amorphous SiO2 with 4.1 OH per 100 Å² of surface, tetraisopropoxohafnium adsorbed on a full inhibitor layer of bis(dimethylamino)dimethylsilane (bound by SiMe2(NMe2)2 + H* → SiC4H12N* + C2H7N; 2.1 per nm²), surface cell area 1.45 nm² | HSE06-D3(BJ)//r²SCAN+rVV10 (remark: not checked against measurements; one patch of a glass that a learned potential made; the slab has a lower form) | non-dissociative adsorption energy (negative if bound): -1.01 eV
amorphous HfO2 with 6.7 OH per nm², HfCl4 adsorbed on a full inhibitor layer of aniline (bound by aniline + OH* → C6H6N* + H2O; 4.2 per nm²), 1.19 nm² cell | optB88-vdW//r²SCAN+rVV10 (remark: not checked against measurements; one patch of a glass that a learned potential made) | non-dissociative adsorption energy (negative if bound): -0.64 eV
Cu (100), bare, HfCl4 adsorbed on a full inhibitor layer of (dimethylamino)trimethylsilane (bound by SiMe3(NMe2) → SiC5H14N* + ½ H2; 2.0 per nm²), surface cell area 1.01 nm² | rev-vdW-DF2//r²SCAN+rVV10 (remark: not checked against measurements; it binds more strongly between the inhibitors) | non-dissociative adsorption energy (negative if bound): -0.74 eV
bare W(110), bis(cyclopentadienyl)dimethylhafnium adsorbed on a full inhibitor layer of acetic acid (bound by AcOH → C2H3O2* + ½ H2; 7.4 per nm²), less one molecule per cell,, 1.48 nm² cell | rev-vdW-DF2//r²SCAN+rVV10 (remark: not checked against measurements) | non-dissociative adsorption energy (negative if bound): -0.40 eV
amorphous Al2O3 with 7.2 OH per 100 Å² of surface, bis(ethylcyclopentadienyl)ruthenium adsorbed on a full inhibitor layer of acetylacetone (enol) (bound by Hacac + OH* → C5H7O2* + H2O; 3.6 per nm²), surface cell area 1.11 nm² | ωB97M-V//r²SCAN+rVV10 (remark: not checked against measurements; crowded by its periodic images; one patch of a glass that a learned potential made; the slab has a lower form) | non-dissociative adsorption energy (negative if bound): -0.83 eV
amorphous Si3N4 film surface with NH2 and NH site densities of 4.3 and 4.3 nm⁻², respectively, RuO4 adsorbed on a full inhibitor layer of butanoic acid (bound by nPrCOOH + NH2* → C4H7O2* + NH3; 4.3 per nm²), less one molecule per cell,, surface cell area 1.16 nm² | rev-vdW-DF2//r²SCAN+rVV10 (remark: not checked against measurements; one patch of a glass that a learned potential made; the slab has a lower form) | non-dissociative adsorption energy (negative if bound): -0.39 eV
Ru (0001), bare, (cyclopentadienyl)tris(dimethylamido)hafnium adsorbed on a full inhibitor layer of 2,2,6,6-tetramethyl-3,5-heptanedione (enol) (bound by Hthd → C11H19O2* + ½ H2; 1.9 per nm²), surface cell area 1.57 nm² | rev-vdW-DF2//r²SCAN+rVV10 (remark: not checked against measurements) | non-dissociative adsorption energy (negative if bound): -0.60 eV
TiN(111), with a full layer of O in the places of the next N, and H on one O in three, MoO2Cl2 adsorbed on a full inhibitor layer of trimethoxy(propyl)silane (bound by Si(nPr)(OMe)3 + H* → SiC5H13O2* + CH4O; 1.8 per nm²), 1.62 nm² cell | r²SCAN+rVV10 (remark: not checked against measurements; the adsorbed precursor is ionized, so this holds only at about one per cell) | non-dissociative adsorption energy (negative if bound): -0.92 eV